Calculated properties

HSE06 hybrid DFT predicts that interstitial O in a-InGaZnO4 at a reduced density of 4.75 g/cm³ (local structure when q = 0: peroxide unit, one O bound to Ga/In at 1.91/2.21 Å, the other to Zn/In at 2.06/2.22 Å) (remark: a learned potential made the glass; not checked against measurements, and a related check on crystals missed; a single hole may be bound too weakly; one site in one model; a lower form of another sort isn't counted) has a (0/-1) level's depth below the conduction band minimum of 0.89 eV, a (-1/-2) level's depth below the conduction band minimum of 1.32 eV, a (0/-1) level relative to the valence band maximum of 1.35 eV and a (-1/-2) level relative to the valence band maximum of 0.92 eV.